DFT results

Crystal, Space group, Case, Theory, Result
Ga2AlAs3, #44, "+4.5% (001) biaxial strain, out-of-plane dimension fixed", PBEsol, lowest ω_opt(Γ) (< 0 if imaginary) 78.99 cm^-1
Ba2N, #166, -, rSCAN, average DOS within approximately ±0.2 eV of the Fermi level 0.537 states/eV per atom; mean carrier speed at the Fermi energy 3.059 10⁵ m/s